We ran LDA on the (100) face of LaSbTe [P4/nmm, #129] (6.6 Å thick film) (remark: doubtful: it includes the strain energy of another functional's geometry) and found that its surface energy σ is 1.07 J m-2.
When a Pb$_{\mathrm{Hf}}$ center (next to 3 C and 3 N) in Hf$_{2}$CrCN$_{2}$ [P3m1, #156] (doped with 25% lead) is calculated with PBEsol, the a-axis length is 3.184 angstrom, the lattice constant c is 7.965 angstrom, the average distance from the dopant site to its 6 nearest neighbors is 2.765 angstrom and the lattice volume change on a per-atom basis is 9.126 %.
When the (11$\bar{2}$0) face of AlCuAg$_{2}$ [P3m1, #156] (8.5 Å thick film) is calculated with PBEsol, the surface energy σ is 1.26 J m-2.
We ran LDA on a sheet of BiSbTe3 [P2/m] (3 layers) (remark: doubtful: it includes the strain energy of another functional's geometry) and found that its cleaving energy is 0.38 J m-2.